## m-ZrO$_{2}$($\bar{1}$11) surface without adsorbates, band of the Hf-O stretch of O bonded to Hf and two Zr (mixed with the skeletal bend at Zr bonded to seven O; one mode per cell) at the reacting site before the step HfCl3* → HfCl2* + Cl* (earlier: HfCl4 dissociates at its bond to Cl), in-plane cell area of 1.3 nm²
PBEsol results
remark: such values missed their lab check in r2SCAN+rVV10
ω$_{harm}$: 662 1/cm